Calculations on an O atom (neighbours Ga at 1.78 Å (which has 4 O), Ga at 1.79 Å (3 O); 2.83 Å from the defect) at interstitial H (charge -1; as H on metal; nearest metals Ga at 1.6 Å, Ga at 3.3 Å, Zn at 3.5 Å, Zn at 3.5 Å and Ga at 3.6 Å) in low-density amorphous InGaZnO₄ (4.75 g/cm³) with DFT-r2SCAN (remark: not checked against measurements; a learned potential made the glass; usually not the lowest form at this charge; includes a lasting rearrangement of the glass; without the cell's charged background, about 0.2 eV higher per unit of positive charge; with the core hole its sign may differ) yield a ΔEB(O 1s, initial state) with respect to the pristine-film O average of -1.53 eV and a defect-induced initial-state shift in the O 1s binding energy of the same atom of -0.86 eV.